DFT-PBE predicts that Fe₂VAs₃ (#6) has a theoretical Eg sampled on the k-grid (possibly larger than the full-zone gap, set to 0 when less than 0.1 eV) of 0.00 eV.
MACE-MPA-0 (machine-learned potential) predicts that Ag₂HgO₂ (#139) has a C44 of 10.70 GPa.
DFT-PBE predicts that Mg₃Ti₂O₇ (#36) (-1.2% (001) biaxial strain) has a hole effective mass (harmonic mean over directions) of 0.997 m_0.
HSE06@PBE gives AlTaO4 (P-4m2) a theoretical E_gap of 5.0 eV.